baddeleyite-type HfO₂, F–Sc defect pair (FO–ScHf), charge -1, spin 1/2, on the O site with 3 Hf at a mean 2.08 Å, about C1 symmetry, nucleus: Hf with 7 O at 2.05 to 2.24 Å, 3.39 Å from the atom with the most spin by HSE06 hybrid DFT => net spin on the atom (in its Voronoi cell) 0.029 electrons, net s spin on the atom (in its PAW sphere) 0.001 electrons, net d spin on the atom (in its PAW sphere) 0.028 electrons
4H-SiC (P63mc), Be on Si's site next to Mg on Si's site, 4H polytype, charge 0, spin 1, on the hexagonal site of Si and the hexagonal site of Si, about C1 symmetry, nucleus: Si with 4 C at 1.84 to 1.90 Å, 1.87 Å from the atom with the most spin by DD-PBE0 on HSE06 geometries (remark: may be spin-contaminated) => net spin on the atom (in its Voronoi cell) 0.007 electrons
Si-I, Au–Bi defect pair (AuSi–BiSi), charge +1, spin 3/2, about C3v symmetry, nucleus: Si with 4 Si at 2.34 to 2.36 Å, 6.4 Å from the atom with the most spin, mean of 3 alike by r2SCAN on HSE06 geometries (remark: the ground state is unsure) => net spin on the atom (in its Voronoi cell) 0.028 electrons